DFT results

| formula | case | theory | remark | result |
|---|---|---|---|---|
| In2O3 (amorphous) | O atom (of a hydroxyl; neighbours In at 2.23 Å (which has 6 O), In at 2.26 Å (6 O), In at 2.29 Å (6 O); H at 0.973 Å; 0.97 Å from the defect) at interstitial H (charge -1; as a hydroxyl; nearest metals In at 2.7 Å, In at 2.9 Å, In at 2.9 Å, In at 3.0 Å and In at 3.2 Å) | r²SCAN | not checked against measurements; a learned potential made the glass; the structure isn't a minimum in HSE06; it may ionize in a larger cell; metals trap two of the electrons, and in HSE06 such forms are almost never as stable as charge +1; includes a lasting rearrangement of the glass; without the cell's charged background, about 0.2 eV higher per unit of positive charge; with the core hole its sign may differ | ΔE_B(O 1s, initial state) with respect to the pristine-film O average 0.59 eV; O 1s binding energy shift without final-state effects, relative to the same atom in the absence of the defect 0.82 eV |
| amorphous InGaZnO4 quenched at 270 K/ps | In atom (bonded to 5 O; 3.71 Å from the defect) at interstitial H (charge +1; as a hydroxyl; nearest metals Zn at 2.5 Å, Ga at 2.6 Å, In at 2.6 Å, Zn at 2.9 Å and In at 3.1 Å) | r²SCAN | not checked against measurements; a learned potential made the glass; without the cell's charged background, about 0.2 eV higher per unit of positive charge; with the core hole its sign may differ | ΔE_B(In 1s, initial state) with respect to the pristine-film In average -0.08 eV; In 1s binding energy shift without final-state effects, relative to the same atom in the absence of the defect -0.05 eV |
| amorphous phase of SiO2 | one NH3 molecule, at the bottleneck of one simulation cell, within a ring of 9 Si and 9 O, centered 2.48 Å from the nearest atom of the unperturbed glass, shortest contact H···O 2.27 Å | r2SCAN on r2SCAN+rVV10 geometries | not checked against measurements; a learned potential made the glass | percolation barrier for permeation through the glass, measured from the free gas 0.17 eV; diffusion barrier (highest point on the lowest-barrier path through the glass, relative to the lowest-energy site) 0.80 eV |
| cubic perovskite TiSrO3 | Ni in an interstitial position | HSE | a lower state may be missing; less sure for a partly filled d or f shell; the host's gap is unsure; this method missed its lab check | ε(2+/+) − E_v 2.67 eV; E_c − ε(2+/+) 0.66 eV |